{"compound": "CdInAlO₄(112̄0) surface", "space_group": "R3m", "system": "5.0 Å film", "method": "SevenNet-0+D3(BJ) (machine-learned potential)", "E_surf [J/m^2]": 1.13}
{"compound": "LaScAl₂O₆(100) surface", "space_group": "Imm2", "system": "10.7 Å film", "method": "DFT (r2SCAN)", "remark": "doubtful: the cells may differ in a second way, such as a distortion that only some of them made, so their differences needn't come from the stated change", "E_surf [J/m^2]": 1.32}
{"compound": "Ru₂Si(100) surface", "space_group": "Pnma", "system": "5.2 Å film", "method": "DFT (r2SCAN)", "E_surf [J/m^2]": 2.52}
{"compound": "Sr₂Ca₂SiGe(100) surface", "space_group": "Pmn2₁", "system": "9.8 Å film", "method": "DFT-PBEsol", "E_surf [J/m^2]": 0.78}
{"compound": "PdNi₂(010) surface", "space_group": "Immm", "system": "7.0 Å film", "method": "MEAM (force field)", "E_surf [J/m^2]": 1.82}
{"compound": "HfTi₂N₃(101̄0) surface", "space_group": "P3̄m1", "system": "7.9 Å film", "method": "DFT-PBEsol", "E_surf [J/m^2]": 2.94}
{"compound": "NbNiSi(110) surface", "space_group": "F4̄3m", "system": "9.8 Å film", "method": "DFT-PBE", "remark": "doubtful: it includes the strain energy of another functional's geometry", "E_surf [J/m^2]": 1.69}
{"compound": "CoNiCu(112̄0) surface", "space_group": "P3m1", "system": "4.9 Å film", "method": "MACE-MPA-0 (machine-learned potential)", "E_surf [J/m^2]": 2.12}
{"compound": "Ni₃In₂Sb₂(001) surface", "space_group": "C2/m", "system": "10.3 Å film", "method": "DFT (r2SCAN)", "remark": "doubtful: it includes the strain energy of another functional's geometry", "E_surf [J/m^2]": 0.97}
{"compound": "Mo₂Re(100) surface", "space_group": "Fmmm", "system": "4.7 Å film", "method": "DFT (r2SCAN)", "remark": "doubtful: it includes the strain energy of another functional's geometry", "E_surf [J/m^2]": 3.65}
{"compound": "beta-tin Si", "space_group": "I41/amd", "system": "(110) surface, 11.9 Å film", "method": "SCC-DFTB (tight binding)", "E_surf [J/m^2]": 1.05, "measured": "Si (Fd-3m): surface energy = 1.81 J/m² (single crystal, (110) face, double cantilever beam)"}
{"compound": "orthorhombic MgSiO₃ perovskite(001) surface", "system": "9.5 Å film", "method": "PBE+D3(BJ)", "remark": "doubtful: it includes the strain energy of another functional's geometry", "E_surf [J/m^2]": 1.74}